Cd1 Mg3 Te4 (P-43m) was studied in DFT-r2SCAN, where its powder d equals 15.3 pm/V, its largest d with pump and harmonic polarised alike equals 20.8 pm/V, its refractive index equals 2.343 and its Miller ratio equals 0.169 pm/V. Li4TaNb3O12 (R3) was studied in DFT-r2SCAN, where its powder d equals 11.9 pm/V, its largest d with pump and harmonic polarised alike equals 21.2 pm/V and its Miller ratio equals 0.207 pm/V. CdZnTe2 (P-4m2) was studied in DFT-r2SCAN, where its powder d equals 51.3 pm/V, its largest d with pump and harmonic polarised alike equals 70.0 pm/V and its Miller ratio equals 0.170 pm/V. orthorhombic monobasic potassium phosphate was studied in DFT-r2SCAN, where its powder d equals 0.35 pm/V, its largest d with pump and harmonic polarised alike equals 0.57 pm/V and its Miller ratio equals 0.181 pm/V. Within DFT-r2SCAN, Ge1 S2 Sn1 (Pmn2_1) is found to have a powder d of 81.0 pm/V, a largest d with pump and harmonic polarised alike of 139 pm/V and a Miller ratio of 0.062 pm/V. N4 Sr3 W1 (Pmn2_1) was studied in DFT-r2SCAN, where its powder d equals 5.99 pm/V, its largest d with pump and harmonic polarised alike equals 10.1 pm/V and its Miller ratio equals 0.127 pm/V. Ba3Ge6O9N4 (P3) was studied in DFT-r2SCAN, where its powder d equals 0.65 pm/V, its largest d with pump and harmonic polarised alike equals 0.90 pm/V and its Miller ratio equals 0.044 pm/V. Within DFT-r2SCAN, Sr2MgBiP (Cmc21) is found to have a powder d of 13.0 pm/V, a largest d with pump and harmonic polarised alike of 19.5 pm/V and a Miller ratio of 0.031 pm/V. Ga1 In3 O6 (Cmc2_1) was studied in DFT-r2SCAN, where its powder d equals 1.29 pm/V, its largest d with pump and harmonic polarised alike equals 2.07 pm/V and its Miller ratio equals 0.032 pm/V. Ag1 In1 Mg2 S4 (Cm) was studied in DFT-r2SCAN, where its powder d equals 6.46 pm/V, its largest d with pump and harmonic polarised alike equals 11.0 pm/V and its Miller ratio equals 0.104 pm/V. Within DFT-r2SCAN, BaSrAuAs (F-43m) is found to have a powder d of 34.9 pm/V, a largest d with pump and harmonic polarised alike of 47.7 pm/V, a refractive index of 4.064 and a Miller ratio of 0.009 pm/V. Within DFT-r2SCAN, Ba2BiInS5 (Cmc21) is found to have a powder d of 4.41 pm/V, a largest d with pump and harmonic polarised alike of 6.02 pm/V and a Miller ratio of 0.030 pm/V. Within DFT-r2SCAN, Ge1 S4 Sn3 (Pm) is found to have a powder d of 47.4 pm/V, a largest d with pump and harmonic polarised alike of 81.3 pm/V and a Miller ratio of 0.034 pm/V. Ag2 Nb4 O11 (Cc) was studied in DFT-r2SCAN, where its powder d equals 9.49 pm/V, its largest d with pump and harmonic polarised alike equals 19.7 pm/V and its Miller ratio equals 0.072 pm/V. Within DFT-r2SCAN, Li8 N2 Te1 (I4_1md) is found to have a powder d of 1.12 pm/V, a largest d with pump and harmonic polarised alike of 1.29 pm/V and a Miller ratio of 0.012 pm/V. Ba1 N8 O1 Si6 (Imm2) was studied in DFT-r2SCAN, where its powder d equals 0.82 pm/V, its largest d with pump and harmonic polarised alike equals 1.43 pm/V and its Miller ratio equals 0.031 pm/V. GaAl2Sb3 (Cc) was studied in DFT-r2SCAN, where its powder d equals 91.6 pm/V, its largest d with pump and harmonic polarised alike equals 128 pm/V and its Miller ratio equals 0.080 pm/V. Ge2 N3 Na1 (Cmc2_1) was studied in DFT-r2SCAN, where its powder d equals 3.68 pm/V, its largest d with pump and harmonic polarised alike equals 4.92 pm/V and its Miller ratio equals 0.075 pm/V. Within DFT-r2SCAN, As1 O24 P6 Ta3 (R3) is found to have a powder d of 0.98 pm/V, a largest d with pump and harmonic polarised alike of 1.62 pm/V and a Miller ratio of 0.087 pm/V. Be1 Hg1 S2 (Pna2_1) was studied in DFT-r2SCAN, where its powder d equals 18.1 pm/V, its largest d with pump and harmonic polarised alike equals 38.4 pm/V and its Miller ratio equals 0.106 pm/V. Within DFT-r2SCAN, Ba2Ag2SeSF2 (P4mm) is found to have a powder d of 1.30 pm/V, a largest d with pump and harmonic polarised alike of 1.54 pm/V and a Miller ratio of 0.022 pm/V. Cu1 S7 Sm3 Sn1 (P6_3) was studied in DFT-r2SCAN, where its powder d equals 3.71 pm/V, its largest d with pump and harmonic polarised alike equals 5.78 pm/V and its Miller ratio equals 0.017 pm/V. Within DFT-r2SCAN, α-sodium vanadium trioxide is found to have a powder d of 0.00 pm/V and a largest d with pump and harmonic polarised alike of 0.00 pm/V. Be1 Cu2 S4 Si1 (I-42m) was studied in DFT-r2SCAN, where its powder d equals 4.94 pm/V, its largest d with pump and harmonic polarised alike equals 6.75 pm/V and its Miller ratio equals 0.028 pm/V. Within DFT-r2SCAN, Ca1 F12 Sb2 (C2) is found to have a powder d of 0.11 pm/V, a largest d with pump and harmonic polarised alike of 0.16 pm/V and a Miller ratio of 0.088 pm/V. Within DFT-r2SCAN, Bi1 O6 Sr2 V1 (Cmc2_1) is found to have a powder d of 1.31 pm/V, a largest d with pump and harmonic polarised alike of 2.47 pm/V and a Miller ratio of 0.072 pm/V. Within DFT-r2SCAN, rubidium difluoroiodate (Pca2_1) is found to have a powder d of 2.38 pm/V, a largest d with pump and harmonic polarised alike of 5.21 pm/V and a Miller ratio of 0.631 pm/V. Within DFT-r2SCAN, Mg1 Se3 Zn2 (Cc) is found to have a powder d of 11.8 pm/V, a largest d with pump and harmonic polarised alike of 16.9 pm/V and a Miller ratio of 0.124 pm/V. lithium yttrium borohydride (P-42m) was studied in DFT-r2SCAN, where its powder d equals 1.13 pm/V, its largest d with pump and harmonic polarised alike equals 1.54 pm/V and its Miller ratio equals 0.320 pm/V. Ba2 O9 Sr1 Ti3 (Cmm2) was studied in DFT-r2SCAN, where its powder d equals 11.8 pm/V, its largest d with pump and harmonic polarised alike equals 14.3 pm/V and its Miller ratio equals 0.130 pm/V. B1 La3 O9 W1 (P6_3) was studied in DFT-r2SCAN, where its powder d equals 0.50 pm/V, its largest d with pump and harmonic polarised alike equals 0.81 pm/V and its Miller ratio equals 0.015 pm/V. NaH2PO4·2H2O (P2_12_12_1) was studied in DFT-r2SCAN, where its powder d equals 0.16 pm/V, its largest d with pump and harmonic polarised alike equals 0.21 pm/V and its Miller ratio equals 0.099 pm/V.